Calculated properties

With r2SCAN meta-GGA, we obtain for VCuGa2 in P4/mmm a mean density of states in a window of roughly ±0.2 eV centred on E_F of 0.297 states/eV per atom, an average band velocity magnitude at E_F of 4.792 10⁵ m/s, a modulus of rigidity (Hill average) of 82.73 GPa, a modulus of elasticity (Hill average) of 209.6 GPa, an elastic stiffness c11 of 249.5 GPa and an elastic stiffness c12 of 96.17 GPa.
With mBEEF, we obtain for Cd3Zn2Se3Te2 in R3m (at 4 GPa) a mean density of states in a window of roughly ±0.2 eV centred on E_F of 0.221 states/eV per atom.
With DFT-LDA, we obtain for MoIrNi in P21/m, No. 11 ((001) plane strained biaxially by -1%) a mean density of states in a window of roughly ±0.2 eV centred on E_F of 0.748 states/eV per atom.
Calculations on PtCu3Al in Imm2 with r2SCAN meta-GGA yield a mean density of states in a window of roughly ±0.2 eV centred on E_F of 0.296 states/eV per atom.
Calculations on Nb5W4Cr in P4/mmm, No. 123 with N12 yield a mean density of states in a window of roughly ±0.2 eV centred on E_F of 0.754 states/eV per atom.
Calculations on Ta2NbMo6 in C2/m, No. 12 with HSE12s yield a mean density of states in a window of roughly ±0.2 eV centred on E_F of 0.412 states/eV per atom.
Calculations on Co2Sn3Pb in Fmm2 (on the lattice of Rh2Sn3Pb) with r2SCAN meta-GGA yield a mean density of states in a window of roughly ±0.2 eV centred on E_F of 0.629 states/eV per atom, a modulus of rigidity (Hill average) of 31.51 GPa, a modulus of elasticity (Hill average) of 81.40 GPa, a VRH Poisson's ratio of 0.292, a polycrystalline longitudinal sound velocity of 3.400 km s⁻¹ and a polycrystalline transverse sound velocity of 1.843 km s⁻¹.
Calculations on PtTe2 in P63mc with HSE06 hybrid DFT yield a mean density of states in a window of roughly ±0.2 eV centred on E_F of 0.224 states/eV per atom.